{"compound": "Ba₄CaMnSi₈B₄O₂₈(010) slab", "space_group": "Fmm2, #42", "method": "r²SCAN", "remark": "perhaps lowered by a distortion", "surface energy σ [J/m2]": 1.30}